How well do first-principles methods describe ErNi4Au (F-43m)?

Lattice constant a. Calculations give 6.847 Å with DFT-PBEsol. In the lab it is 6.993 Å (MgSnCu4 type, X-ray powder diffraction) and 7.011 Å (MgSnCu4 type, X-ray diffraction).